DFT results

| compound | system | theory | remark | result |
|---|---|---|---|---|
| HBr adsorbed on bare Ge(100), with buckled dimers (p(2×2)) | coverage 0.78 per nm², reacted: split into Br (on Ge) and H (on Ge), 1 Br-H bond opened | r2SCAN+rVV10 | this method missed its lab check | ΔE_ads, reactive, from the gas phase (exothermic < 0) -2.15 eV |
| unpassivated silicon (100) in the p(2×2) tilted-dimer structure | Si atom (bonded to H and 3 C) of intact adsorbed SiHMe3, coverage 0.85 per nm² | r2SCAN ΔSCF on r2SCAN+rVV10 geometries | its lab check passed, but had no case like this | Si 2p3/2 initial-state shift vs. the substrate line 0.68 eV |
| the reaction AlCpI2* → AlCpI* + I* on Al/Co-terminated CoAl(110) | - | rev-vdW-DF2 | this method missed its lab check; close to its periodic image, so may depend on the cell's size; the barrier may be far too high, as the path may not begin at the reactant's lowest pose; no saddle was found on the path | peak energy of the proposed reaction pathway with respect to the gaseous reactant -3.73 eV |
| a free-standing (001) film of 6 cation layers cut from polar orthorhombic (Pca21) HfO2 | polar axis c, with 3 H2O taken up on each face per 26 Å² cell, faces named by its polarization as cut | r2SCAN+rVV10 | not checked against measurements; the film left that phase as it relaxed, and what it became depends on the search | excess stress per surface in the direction of the 5.01 Å cell edge (positive values tensile) -10.54 N/m; excess in-plane normal force per unit width per face perpendicular to the 5.01 Å cell edge (positive in tension) -3.54 N/m; excess shear stress abs(σ12) per slab surface (axis 1 along the 5.01 Å lattice vector) 0.07 N/m |
| gas-phase dissociation Ti(OiPr)⁻ → Ti + OiPr⁻ | - | ωB97M-V//ωB97X-D3(BJ) | not checked against measurements; a ground state's spin is unsure | D(0 K) 2.95 eV |
| gaseous OsF3⁺ | triplet, cation of: osmium trifluoride | r2SCAN-D4//ωB97X-D3(BJ) | the singlet is spin-contaminated, so the true gap is probably about twice this | electronic energy difference (singlet minus triplet) 0.33 eV |
| the fcc Cu(111) / 4 atomic planes of rock-salt TaN(001) / fcc Cu(111) junction | listed from the bottom up, matched at 5:3:5 surface cells, strained by up to 2.8%, each crystal's close-packed rows turned from the last one's by 14° then 14°, the two leads aligned | LAK + Landauer transport | the same calculation in r2SCAN missed its lab check on sharp joins of pure metals; an idealized interface | RA product 2.67 fΩ m²; mean reflection coefficient for electrons 74.8 %; Landauer conductance per unit area 0.2804 ×10¹⁵ S/m² |
| zinc-blende SiC | carbon–silicon divacancy, 3C polytype, charge -1, spin 1/2, about Cs symmetry, nucleus: C with 3 Si at 1.83 Å, with the most spin | HSE06 | - | isotropic ¹³C hyperfine coupling constant 135 MHz; dipolar ¹³C hyperfine coupling constant T (A∥ = a_iso + 2T) 57.4 MHz; spin-up minus spin-down electron count in the atom's Voronoi cell 0.665 electrons; s-projected spin magnetization within the atom's PAW sphere 0.030 electrons; p-projected spin magnetization within the atom's PAW sphere 0.328 electrons |
| amorphous In-Ga-Zn oxide (In:Ga:Zn = 5:1:3) | O atom (neighbours In at 2.09 Å (which has 5 O), In at 2.11 Å (5 O), In at 2.15 Å (5 O); 1.93 Å from the defect) at an O vacancy (charge +2; the missing O was bonded to 4 In; nearest metals In at 2.1 Å, In at 2.4 Å, In at 2.5 Å, In at 2.6 Å and Zn at 3.7 Å) | HSE06 ΔSCF on r2SCAN geometries | not checked against measurements; a learned potential made the glass; without the cell's charged background, about 0.2 eV higher per unit of positive charge | EB(O 1s) − ⟨EB(O 1s, defect-free film)⟩ 0.14 eV |
| bare (0001) face of ruthenium | (cyclopentadienyl)tris(dimethylamido)hafnium adsorbed, 1.01 nm² cell | r2SCAN+rVV10 | crowded by its periodic images | adsorption energy for molecular (undissociated) adsorption, negative if favorable -3.46 eV |
| O_i in a-In-Zn-O (In:Zn = 5:1) | at a site where it rests at charge 0 as a peroxide ion, with O bonded to Zn at 1.98 Å, Zn at 2.05 Å, In at 2.22 Å, and O bonded to Zn at 2.01 Å, In at 2.42 Å, In at 2.44 Å | HSE06 | a learned potential made the glass; not checked against measurements, and a related check on crystals missed; a single hole may be bound too weakly; one site in one model; includes a lasting rearrangement of the glass | (−/2−) charge transition level below the CBM 0.93 eV; (−/2−) charge transition level above the VBM 0.98 eV |
| amorphous TiO2 with 4.1×10¹⁴ OH/cm² | reaction C2H3O2* + H2 → AcOH + H* at a full inhibitor layer of acetic acid (bound by AcOH + OH* → C2H3O2* + H2O; 4.1 per nm²), 1.46 nm² cell, gas at 10 Pa | transition-state theory on HSE06-D3(BJ)//r2SCAN+rVV10 | r2SCAN+rVV10 missed its lab check on layers' densities and losses; one patch of a glass that a learned potential made | kB T² d ln k_des/dT for the gaseous product at 250 °C 1.09 eV; log10 k_des (k_des in s⁻¹) for the gaseous product at 250 °C 7.8 |